DFT results

Q: What does HSE06 hybrid DFT give for trigonal CaLaPd2Sb2 in P-3m1?
A: The heat of formation is -1.22 eV atom⁻¹.

Q: What does r2SCAN+SOC give for rhombohedral Pd2CuSn4 in R-3m (at a pressure of 3 GPa)?
A: The volume per atom is 20.2 A^3/atom.

Task: estimate the r2SCAN meta-GGA result for tetragonal Y2PtZn in P4/mmm.
Answer: DOS near EF (about ±0.2 eV) 0.503 states/eV per atom and Fermi-surface average of vF 5.705 10⁵ m/s

Q: What does optB88-vdW give for rhombohedral Li2TlAsI6 in R-3?
A: The elastic stiffness c13 is 8.62 GPa, the elastic stiffness c33 is 14.56 GPa, the elastic stiffness c44 is 6.65 GPa, the VRH Poisson's ratio is 0.275, the longitudinal sound speed in the polycrystalline material is 2.243 km/s and the transverse wave speed cT in a polycrystalline solid is 1.250 km/s.

Q: What does HSE06 hybrid DFT give for Nb3Ir in Pm-3n (+1% biaxial strain in the (001) plane, other dimensions held)?
A: The theoretical Eg is 0.00 eV.
In the lab, unstrained Nb3Ir (A15, Pm-3n) shows a band gap of 0 eV (a metal, no gap).

Task: estimate the PET-OMAD-S (machine-learned potential) result for monoclinic Sr2MgAlIn2 in Cm (uniaxial strain ∥ [010]: +0.75%).
Answer: volume per atom 28.0 A^3/atom

Task: estimate the HSE06 hybrid DFT result for CsK2I3 in P-3m1.
Answer: volume per atom 50.0 A^3/atom

Task: estimate the vdW-DF-cx result for trigonal Nb6CN5 in P-3m1.
Answer: DOS near EF (about ±0.4 eV) 0.454 states/eV per atom

Task: estimate the r2SCAN+D3(BJ)+SOC result for rhombohedral Hg2Zn4S5Se in R3m.
Answer: me* 0.13 m0

Q: What does r2SCAN meta-GGA give for trigonal Co2AlSi2 in P-3m1 ((0001) in-plane biaxial strain of +1%)?
A: The theoretical Eg is 0.00 eV.

Task: estimate the PET-OMat-S (machine-learned potential) result for tetragonal BeHgGe2As4 in I-42m.
Answer: lowest zone-center optical phonon frequency (negative if imaginary) 49.80 cm-1

Task: estimate the HSE06 hybrid DFT result for cubic TiPtSi in F-43m ((110) in-plane biaxial strain of +3%).
Answer: theoretical Eg 1.31 eV

Q: What does r2SCAN meta-GGA give for trigonal Ga2AlPAs2 in P3m1 ((0001) in-plane biaxial strain of -0.75%)?
A: The theoretical smallest direct gap is 1.604 eV.

Q: What does DFT-LDA give for tetragonal KAlSe2 in I-42d?
A: The volume per atom is 26.6 A^3/atom.

Q: What does DFT (PBEsol) give for trigonal InAl2P3 in P3m1 (+1% biaxial strain parallel to (0001), zero out-of-plane strain)?
A: The theoretical smallest direct gap is 1.747 eV.

Task: estimate the DFT (PBEsol) result for orthorhombic Zn5SSe3Te in Imm2.
Answer: volume per atom 22.7 A^3/atom

Task: estimate the BLYP result for monoclinic Ta5Cr in C2/m (uniaxial strain ∥ [001]: +2%).
Answer: DOS near EF (about ±0.2 eV) 1.260 states/eV per atom

Q: What does GAM give for tetragonal Ta2Nb in P4/nmm?
A: The DOS near EF (about ±0.2 eV) is 1.418 states/eV per atom, the polycrystalline shear modulus in the Voigt-Reuss-Hill approximation is 74.82 GPa, the VRH Young's modulus is 198.3 GPa, the elastic stiffness c11 is 259.3 GPa, the elastic stiffness c12 is 154.4 GPa and the elastic stiffness c13 is 154.4 GPa.

Task: estimate the HSEsol result for orthorhombic NbW in Amm2 (remark: doubtful).
Answer: DOS near EF (about ±0.2 eV) 0.673 states/eV per atom

Q: What does DFT (PBEsol) give for Ir2ZnAl in P4/mmm?
A: The bulk resistivity at room temperature is 3.0 uOhm cm.

Task: estimate the r2SCAN meta-GGA result for tetragonal Ta2Pd in P4/nmm (under +0.75% shear between [001] and [100]) (remark: without LO-TO splitting).
Answer: highest phonon wavenumber at q = 0 (without LO–TO splitting) 191 cm-1

Q: What does PET-OMat-S (machine-learned potential) give for LiVCoAl in F-43m?
A: The lowest zone-center optical phonon frequency (negative if imaginary) is 232.8 cm-1.

Task: estimate the rSCAN result for tetragonal CaScTaIr2 in I-4m2.
Answer: heat of formation -0.70 eV atom⁻¹

Q: What does GFN1-xTB (tight binding) give for tetragonal InAlP2 in I-42d ((001) in-plane biaxial strain of +3%)?
A: The lowest zone-center optical phonon frequency (negative if imaginary) is 73.38 cm-1.